Simulation summary

## Y5RuAl4 (P4/mmm, No. 123)
PBEsol results
compression modulus: 77 GPa

## SrLuZn2Si2 (P-3m1, No. 164)
PBEsol results
compression modulus: 72 GPa

## InGaAlBAs2N2 (P1)
PBEsol results
compression modulus: 77 GPa

## ZrAg5 (Cmmm)
EAM (force field) results
compression modulus: 98 GPa

## FeRuSi2 (P4/mmm, No. 123)
PET-OMAD-S (machine-learned potential) results
compression modulus: 244 GPa

## LiMgInO3 (Imm2)
PBEsol results
compression modulus: 133 GPa

## PbSn4S5 (R-3m, No. 166)
PET-OMat-S (machine-learned potential) results
compression modulus: 54 GPa

## InGa2BAsP3 (Cm, No. 8)
PET-OMat-S (machine-learned potential) results
compression modulus: 74 GPa

## CoNi4Al5 (P4/mmm, No. 123)
EAM (force field) results
compression modulus: 107 GPa

## ScCdGa (P-6m2, No. 187)
PET-OMat-S (machine-learned potential) results
compression modulus: 71 GPa

## Sc2O2Se (P-3m1, No. 164)
r2SCAN results
compression modulus: 137 GPa

## Na2MgZnSTe2 (Cm, No. 8)
PET-OMAD-S (machine-learned potential) results
compression modulus: 23 GPa

## Zr4Si3GeTe2Se2 (Fmm2, No. 42)
MACE-MPA-0 (machine-learned potential) results
remark: doubtful: it relaxed to a cell whose proportions differ from the given one's by over 8%
compression modulus: 98 GPa

## Cs3LaSc2S6 (Cm, No. 8)
PBEsol results
compression modulus: 45 GPa

## La3Ga (I4/mmm, No. 139)
PBEsol results
compression modulus: 44 GPa

## HgInAsSe (R3m, No. 160)
PET-OMAD-S (machine-learned potential) results
compression modulus: 51 GPa